compound; space group; functional; computed band gap [eV]
CsRbSbTl; Imm2; HSE06; 0.40
CoMnNi8Pd2; P-1; LDA; 0.00